Formula  System  Theory  Remark  Result
amorphous SiO2 surface model (OH coverage = 4.1 nm⁻²)  band of the bend of OH bonded to Si (mixed with the Si-O stretch of OH bonded to Si; motion of the slab's own bonds; the 4th highest in wavenumber of 4 such; one mode per cell) at the reacting site before the step O-H* + SiMe3(NMe2) → O-SiMe2(NMe2)* + CH4, 1.5 nm² cell  GGA-PBEsol  such values missed their lab check in r2SCAN+rVV10; one small patch, and a learned potential made the glass; less sure, as it couples to atoms that were held  harmonic normal-mode frequency 814 1/cm
Mo–I pair (neutral atoms, isolated)  lowest electronic state found, spin-unrestricted  scalar-relativistic PBE0  unlike r2SCAN's  net number of unpaired spins at a separation of 1.6 Å 3